DFT results

Q: What does r2SCAN molecular dynamics give for the recoil ejection of AlF from the surface of initially bare α-Al2O3(0001), then modified (O replaced by 2 F: 5.1 per nm²) (kick along the outward normal to the group AlF as a whole with ligands that it shared with its neighbours, which has 2 Al-O, 2 Al-F and 1 F-Al bonds to the surface and whose Al lies 1.70 Å below the highest atom, 1.37 nm² cell at 0 K, one trajectory after a recoil of 16.07 eV)?
A: The emission angle θ with respect to the surface normal as the AlF2 comes clear is 47 °, the parallel kinetic energy E_∥ of AlF2 on clearing the surface is 0.65 eV, the rotational and vibrational kinetic energy of AlF2 on leaving the surface is 1.06 eV, the substrate kinetic energy as AlF2 escapes from the surface is 2.32 eV and the displacement of the most displaced slab atom as the departing AlF2 clears the surface is 1.00 angstrom.

Task: estimate the r2SCAN molecular dynamics result for the recoil ejection of GaF from the surface of rearranged form of amorphous InGaZnO4 with OH, then modified (added HF: 0.9 per nm²) (kick along the outward normal to the group GaF as a whole, which has 4 Ga-O bonds to the surface and whose Ga lies 1.70 Å below the highest atom, 1.16 nm² cell at 0 K, one trajectory after a recoil of 13.96 eV) (remark: a learned potential made the glass).
Answer: emission angle θ with respect to the surface normal as the GaFO(OH) comes clear 21 °, parallel kinetic energy E_∥ of GaFO(OH) on clearing the surface 0.29 eV, rotational and vibrational kinetic energy of GaFO(OH) on leaving the surface 0.80 eV, substrate kinetic energy as GaFO(OH) escapes from the surface 1.91 eV and displacement of the most displaced slab atom as the departing GaFO(OH) clears the surface 3.21 angstrom

Q: What does r2SCAN molecular dynamics give for the recoil ejection of Si from the surface of reconstructed a-SiO2 surface with OH (kick along the outward normal to the Si atom and not to its ligands, which has 4 Si-O bonds to the surface or its ligands and lies 2.57 Å below the highest atom, 1.45 nm² cell at 0 K, one trajectory after a recoil of 29.8 eV) (remark: a learned potential made the glass)?
A: The emission angle θ with respect to the surface normal as the Si(OH) comes clear is 16 °, the parallel kinetic energy E_∥ of Si(OH) on clearing the surface is 0.30 eV, the rotational and vibrational kinetic energy of Si(OH) on leaving the surface is 1.14 eV, the substrate kinetic energy as Si(OH) escapes from the surface is 2.85 eV and the displacement of the most displaced slab atom as the departing Si(OH) clears the surface is 1.96 angstrom.